{"compound": "Cu", "space_group": "Fm3̄m, No. 225", "system": "ordered alloy with Li substituting for 1 of 16 Cu atoms, neutral Cu₁₅Li cell of space group Im-3m, uniaxial tension along [110], other stress components relaxed", "method": "DFT-PBEsol", "true axial stress σt under 1% tensile strain [GPa]": 1.37, "true axial stress σt under 2.5% tensile strain [GPa]": 3.02, "true axial stress σt under 5% tensile strain [GPa]": 4.77, "true axial stress σt under 6.2% tensile strain [GPa]": 5.16, "true axial stress σt under 7.5% tensile strain [GPa]": 5.27, "true axial stress σt under 8.8% tensile strain [GPa]": 5.10}